| formula | space group | case | method | result |
|---|---|---|---|---|
| Au₃Cu | Pm3̄m | substitutional Ge impurity at the Cu site, 1-in-8 replacement | r2SCAN | length of lattice vector a 4.026 Å; ⟨d⟩ from the doped site to its 12 NNs 2.888 Å; ΔV_atom/V_atom 1.069 % |
| SrPd₃CuB | P6/mmm | substitutional Fe impurity at the Pd site, 1-in-18 replacement | r2SCAN | length of lattice vector a 5.558 Å; unit-cell parameter c 7.184 Å; ⟨d⟩ from the doped site to its 2 NNs 2.093 Å; ΔV_atom/V_atom -0.493 % |